Calculated properties

## hydroxylated (101) surface of α-cristobalite SiO$_2$, 4.9 OH nm⁻², all single silanols, reaction O-Cu(acac)* + HCOOH → O-Cu(O2CH)* + Hacac (co-reactant's ligand exchange; following O-H* + Cu(acac)2 → O-Cu(acac)* + Hacac; the grafted Cu is bonded to one O of the surface), cell cross-section 1.63 nm² parallel to the surface
transition-state theory on r²SCAN+rVV10 results
remark: this method missed its lab check on barriers; a higher saddle may lie on the way; the products lie above the transition state
log10 k$_{ads}$→TS (k in s⁻¹) at 100 °C: -1.0
log10 k$_{ads}$→TS (k in s⁻¹) at 200 °C: 2.0
log10 k$_{ads}$→TS (k in s⁻¹) at 300 °C: 4.0
log10 k$_{ads}$→TS (k in s⁻¹) at 400 °C: 5.4

## Si$_{0.5}$Ge$_{0.5}$(100)-(2×1), with one H on each dimer atom, etch step (*Si)2(*SiH)GeF + HF(g) → (*Si)2GeF2 + *SiH2 (HF breaking the Ge-Si dimer bond), four-coordinate germanium site, initial bond distances 1.76 Å to fluorine and 2.40, 2.41 and 2.45 Å to silicon, 1.22 nm² cell
transition-state theory on HSE06-D3(BJ)//r²SCAN+rVV10 results
remark: r2SCAN+rVV10 missed its lab check on barriers; one random arrangement of the alloy
log10 k$_{ads}$→TS (s⁻¹) at 25 °C, adsorbed state as reactant: -14.6
log10 k$_{ads}$→TS (s⁻¹) at 250 °C, adsorbed state as reactant: -2.8
log10 k$_{ads}$→TS (s⁻¹) at 600 °C, adsorbed state as reactant: 3.4

## H-terminated Si(100)-(2×1) (one H per dimer atom), etch step (*Si)SiI3 → *SiI + SiI2(g) (SiI2 leaving; once the site has reacted with 2 HI), computational cell spanning 1.18 nm² in the surface plane
transition-state theory on HSE06-D3(BJ)//r²SCAN+rVV10 results
remark: r2SCAN+rVV10 missed its lab check on barriers; the products lie above the transition state
base-10 logarithm of the rate constant k (s⁻¹) for crossing the activation barrier at 25 °C: -7.2
base-10 logarithm of the rate constant k (s⁻¹) for crossing the activation barrier at 250 °C: 1.6
base-10 logarithm of the rate constant k (s⁻¹) for crossing the activation barrier at 600 °C: 6.2